[r2SCAN+U] CoMn2O4 in P41: site-resolved magnetic moment (Co) = -2.57 Bohr magnetons